First-principles data

DFT (r2SCAN) predicts that the recoil ejection of OH from the surface of hydroxylated monoclinic ZrO2(-111), with 4.5 bridging OH per nm² (T = 0 K, supercell area 1.33 nm², outward normal recoil of the whole OH species, with its O atom 0.39 Å deeper than the topmost atom and 2 O–Zr bonds to the surface) (remark: not checked against measurements) has a neutral OH removal energy at frozen geometry of 5.62 eV. PBEsol on r2SCAN geometries gives the recoil ejection of F from the surface of (111)-oriented Si slab terminated with one Cl per top atom and then given 5.2 F-for-Cl substitutions per nm² (F recoil perpendicular to and away from the surface, site 0.45 Å below the outermost atom, 1 F–Si surface bond, cell area 1.15 nm², 0 K) (remark: the same calculation in r2SCAN missed its lab check on differences between elements' cohesive energies) an unrelaxed removal energy of neutral F (all atoms fixed) of 6.10 eV. HSE06 on r2SCAN geometries predicts that the recoil ejection of NH from the surface of rearranged form of amorphous Si3N4 with F and NH (kick along the outward normal to the group NH as a whole, which has 2 N-Si bonds to the surface and whose N lies 0.68 Å below the highest atom, 1.16 nm² cell at 0 K) (remark: not checked against measurements; a learned potential made the glass) has a neutral NH removal energy at frozen geometry of 6.89 eV. r2SCAN+rVV10 on r2SCAN geometries gives the recoil ejection of CuCl from the surface of Cl/Cu(110) at a coverage of 1.4 atoms/nm² (kick along the outward normal to the group CuCl as a whole with ligands that it shared with its neighbours, which has 7 Cu-Cu and 1 Cl-Cu bonds to the surface and whose Cu lies 1.83 Å below the highest atom, 0.72 nm² cell at 0 K) (remark: the same calculation in r2SCAN missed its lab check on differences between elements' cohesive energies) a neutral CuCl removal energy at frozen geometry of 4.71 eV. PBEsol on r2SCAN geometries predicts that the recoil ejection of Cl from the surface of Cl/Ru(0001) at a coverage of 5.3 atoms/nm² (chlorine at the very top of the slab, attached through 3 Cl–Ru bonds, recoiling perpendicularly outward, 0 K, 0.76 nm² cell) (remark: the same calculation in r2SCAN missed its lab check on differences between elements' cohesive energies) has an unrelaxed removal energy of neutral Cl (all atoms fixed) of 4.27 eV. PBEsol on r2SCAN geometries gives the recoil ejection of H from the surface of Si0.5Ge0.5(100), with OH on each dimer's Si and H on its Ge, on alternate sides of the row (hydrogen at the very top of the slab, attached through 1 H–O bond, recoiling perpendicularly outward, 0 K, 1.22 nm² cell) (remark: not checked against measurements) an unrelaxed removal energy of neutral H (all atoms fixed) of 4.32 eV. DFT (r2SCAN) gives the recoil ejection of O from the surface of adsorbate-free monoclinic HfO2(-111) (kick 25° from the outward normal at a random open azimuth to the O atom, which has 2 O-Hf bonds to the surface and is outermost, 1.31 nm² cell at 0 K) (remark: not checked against measurements) an unrelaxed removal energy of neutral O (all atoms fixed) of 9.85 eV. PBEsol on r2SCAN geometries gives the recoil ejection of F from the surface of (100)-oriented TiN with 1.4 × 10¹⁴ fluorine atoms/cm² added to its bare surface (fluorine at the very top of the slab, attached through 1 F–Ti bond, recoiling perpendicularly outward, 0 K, 0.71 nm² cell) (remark: not checked against measurements) an unrelaxed removal energy of neutral F (all atoms fixed) of 6.26 eV. HSE06 on r2SCAN geometries gives the recoil ejection of O from the surface of α-cristobalite SiO2(101) with 4.9 F per nm² (kick 25° from the outward normal at a random open azimuth to the O atom, which has 2 O-Si bonds to the surface and lies 1.42 Å below the highest atom, 1.63 nm² cell at 0 K) (remark: not checked against measurements) an unrelaxed removal energy of neutral O (all atoms fixed) of 9.27 eV. PBEsol on r2SCAN geometries gives the recoil ejection of N from the surface of bare (10-10)-oriented AlN surface (nitrogen at the very top of the slab, attached through 3 N–Al bonds, recoiling perpendicularly outward, 0 K, 0.93 nm² cell) (remark: not checked against measurements) an unrelaxed removal energy of neutral N (all atoms fixed) of 9.28 eV. PBEsol on r2SCAN geometries gives the recoil ejection of OH from the surface of rearranged form of amorphous InGaZnO4 with OH (COM kick to OH along the outward normal, 1 O-Ga bond to slab, group's O at depth 1.33 Å from topmost atom, A_cell = 1.16 nm², T = 0 K) (remark: not checked against measurements; a learned potential made the glass) a neutral OH removal energy at frozen geometry of 4.79 eV. DFT (r2SCAN) predicts that the recoil ejection of Al from the surface of clean Al(111) surface (kick 50° from the outward normal at a random open azimuth to the Al atom, which has 9 Al-Al bonds to the surface and is outermost, 0.83 nm² cell at 0 K) (remark: this method missed its lab check on differences between elements' cohesive energies) has an unrelaxed removal energy of neutral Al (all atoms fixed) of 4.20 eV.